As3Sc4Te3Y2 in P-1
functional: MACE-MPA-0 (machine-learned potential)
bulk modulus: 68 GPa

Pt3Se6TaTe2 in P3m1, neutral vacant Se site (site 1 of 6), supercell size: 36 atoms
functional: HSE06+D3(BJ)
DOS within ~0.4 eV of E_F: 0.202 states/eV per atom